Computed values

La3Ni2O7 (Cmcm) / r²SCAN+U / density of states at the Fermi level: 0.12 per eV per atom
BaZn12 (I4/mmm, No. 139) / r2SCAN meta-GGA / density of states at the Fermi level: 0.27 per eV per atom
Sr2Cu4AgAs3 (P-4m2, No. 115) / r2SCAN meta-GGA / density of states at the Fermi level: 0.25 per eV per atom
LaPd3Se4 (Pm-3n) / r2SCAN meta-GGA / density of states at the Fermi level: 0.41 per eV per atom